Simulation summary

LiTmO2 (space group I41/amd) by r²SCAN (remark: 4f moments left out) => magnetic moment per atom 0.0 μB per atom
Pb2SnIF5 (space group Cm) by r²SCAN => magnetic moment per atom 0.0 μB per atom
Ru3Ir4B5 (space group P-6m2) by r²SCAN => magnetic moment per atom 0.0 μB per atom
MnWF$_{6}$ (space group #148) by r²SCAN => magnetic moment per atom 0.4 μB per atom
Zr2Ag (space group I4/mmm) by PBE => magnetic moment per atom 0.0 μB per atom
ZrSi2-type titanium digermanide by PBE => magnetic moment per atom 0.0 μB per atom
CuGaI$_{4}$ (space group #82) by HSEsol => magnetic moment per atom 0.0 μB per atom
PbThF$_{6}$ (space group #88) by r2SCAN+rVV10 => magnetic moment per atom 0.0 μB per atom
NiIBr (space group #62) by r2SCAN+rVV10 => magnetic moment per atom 0.0 μB per atom
bismuth oxyiodide (BiOI) (space group #129) by PBE => magnetic moment per atom 0.0 μB per atom
LiRh$_{2}$Ga (space group #225) by PBE => magnetic moment per atom 0.0 μB per atom
Sr$_{2}$RhSbO$_{6}$ (space group #14) by PBE => magnetic moment per atom 0.0 μB per atom
CsHgOF (space group #12) by HSE06 => magnetic moment per atom 0.0 μB per atom
Tl$_{2}$Ag$_{2}$HfSe$_{4}$ (space group #21) by r2SCAN+rVV10 => magnetic moment per atom 0.0 μB per atom
KRe$_{2}$P$_{2}$ (space group #139) by r²SCAN => magnetic moment per atom 0.0 μB per atom
LiLaTe$_{2}$ (space group #166) by r2SCAN+rVV10 => magnetic moment per atom 0.0 μB per atom